Simulation summary

Compound  Space group  Case  Method  Remark  Result
zinc-blende ZnSe  F-43m  interstitial H, charge -1, atom: Se with 4 Zn at 2.42 to 2.90 Å, 4.7 Å from the defect  r²SCAN  -  net Bader charge on Se in the ground state -0.80 e; shift in the QTAIM atomic charge of Se from its value in the defect-free crystal 0.00 e
rhodium  No. 225  brittle cleavage along a (111) sheet of Se solutes occupying Rh lattice sites, 1 Se per 4 primitive in-plane unit cells (planar density 4.0 × 10¹⁴ cm⁻²), electrically neutral cell, cleaved between layers initially 2.19 Å apart, Se on the relaxed fracture surface  r²SCAN  r2SCAN probably overstates the clean faces' magnetism  partial charge on selenium from Bader analysis -0.15 e; minimum Se-Rh distance 2.407 Å; vertical position of Se with respect to the outermost host atom (positive outward) 0.77 Å